At the EAM (force field) level, a (11-20) slab of CoNiPt2 [R-3m, no. 166] (4.0 Å film) shows a surface energy of 2.74 J/m². According to PET-OMat-S (machine-learned potential), AuFe2Ga4PtRh8 [I4/mmm, no. 139] has a transverse speed of sound in a polycrystal of 2.135 km/s and an elastic Debye temperature of 295.1 K. At the DFT (PBEsol) level, the Co_Fe defect (next to 8 Al) in ordered FeGa0.25Al0.75 [Pmmm, no. 47] (1 in 16) shows a density of states within about 0.4 eV of the Fermi level of 1.044 states/eV per atom, a spin polarisation near the Fermi level of -55.35 %, a net spin moment of the cell of 10.09 μB and a largest spin moment on one atom of 1.001 μB. At the hybrid DFT (HSE06) level, Si substituting for Ge (site 4 of 4) in Y3Fe2Ge7 [P2/m] (1 in 14) shows a density of states within about 0.4 eV of the Fermi level of 0.422 states/eV per atom. According to ωB97X, the Sb_P defect in Mg3O14P2Pb3Te [P321, no. 150] (1 in 4) has a theoretical widest gap near the Fermi level of 9.130 eV and a theoretical gap between filled and empty levels of 9.130 eV. Experimentally, undoped Mg3O14P2Pb3Te (trigonal, P321) has a band gap of 4.96 eV. At the DFT (PBEsol) level, a (100) surface slab of S3Sr (about 13 Å thick) shows a lattice constant a of 3.855 Å, a lattice constant b of 6.645 Å, a mean distance to the nearest neighbour of 2.308 Å and a height between the outermost atoms of 12.57 Å. According to GAM, the neutral Vac_O defect (next to 1 Pt and 2 Sn) in a sheet of O6Pt2Sn (27-atom cell) (remark: doubtful) has an electron affinity of 5.40 eV. At the DFT (r2SCAN) level, a (100) slab of Ag2MgS4Ti [I-4, no. 82] (8.5 Å film) shows a surface energy of 0.56 J/m². At the DFT (r2SCAN) level, the neutral Vac_As defect in As2Sc3Te [P63/mmc, no. 194] (48-atom cell) shows a mean outward shift of the defect site's first shell of neighbours of 0.037 Å and a largest shift of a host atom of 0.067 Å. At the DFT (PBEsol) level, a (001) slab of IrNb [P21/m, no. 11] (4.9 Å film) shows a density of states within about 0.2 eV of the Fermi level of 0.709 states/eV per atom. At the hybrid DFT (HSE06) level, the Bi_Si defect in post-perovskite MgO3Si (16.7% Bi) (remark: doubtful: a missing or small moment may come from starting with too little spin, or none) shows a theoretical widest gap near the Fermi level of 2.979 eV and a theoretical gap between filled and empty levels of 0.000 eV. When undoped MgO3Si (enstatite, Pbca) is measured, the band gap is 8.8 eV (300 K, normal-incidence specular reflectance). At the DFT (LDA) level, a neutral C vacancy in V2CS [R-3m] (28-atom cell, from the pure elements) (remark: doubtful: it includes the strain energy of another functional's geometry) shows a defect formation energy of 2.65 eV.